Simulation summary

According to LAK on r2SCAN geometries, W-substituted rutile GeO$_2$ (P42/mnm) ([W] = 1.5×10²¹ cm⁻³, 4.17% of Ge sites) (periodic array of neutral dopants, at the undoped r2SCAN lattice, site symmetry mmm, no spin-orbit coupling) (remark: not checked against measurements; another form is close in energy, and other methods may prefer it) has a calculated mean energy of the lowest majority-spin W d level in the gap (above the valence band edge) of 1.73 eV, a calculated bottom of the lowest majority-spin W d level in the gap (above the valence band edge) of 1.72 eV, a calculated top of the lowest majority-spin W d level in the gap (above the valence band edge) of 1.74 eV, a filling of the lowest majority-spin W d level in the gap of 100 % and a share on W of the lowest majority-spin W d level in the gap of 78 %.